## bare NiAl(110) surface, Ni atom (in C3NiO3; bonded to 3 C, and to 2 Ni and Al of the surface) of reacted Ni(CO)4 (split into C3NiO3 (on Al and Ni) and CO (on Ni)), surface concentration Γ = 1.08 nm⁻²
r2SCAN ΔSCF on r2SCAN+rVV10 geometries results
remark: not checked against measurements; other products may be lower; less sure for a transition metal in a compound
nickel 2p3/2 core-electron binding energy shift (ΔCEBE) from Ni bonded to 4 C in gaseous Ni(CO)₄, after addition of the work function of the surface without adsorbate: -3.22 eV
initial-state (IS) shift of the Ni 2p3/2 core-electron binding energy from that of Ni attached to 4 C in gaseous Ni(CO)₄, corrected by adding the adsorbate-free surface's work function: -0.87 eV
screening contribution to the Ni 2p3/2 binding energy shift with respect to Ni bound to 4 C in gaseous Ni(CO)₄, with the work function of the adsorbate-free surface added: -2.35 eV

## NiSi(010) (clean surface, Pnma indexing, b = shortest axis), surface Ni atom (bonded to 4 Si, and to Ga of the adsorbate; 0.1 Å above the adsorbate-free surface's top heavy atom) beside reacted GaEt3 (split into C2H5Ga (on Ni) and 2 × C2H5 (on Si)), surface concentration Γ = 0.89 nm⁻²
RPBE ΔSCF on r2SCAN+rVV10 geometries results
remark: its lab check passed, but had no case like this; the thin slab distorts; the surface is metastable, as it has a lower form; other products may be lower
binding energy offset of the nickel 2p3/2 photoemission peak from the substrate's own peak: -0.41 eV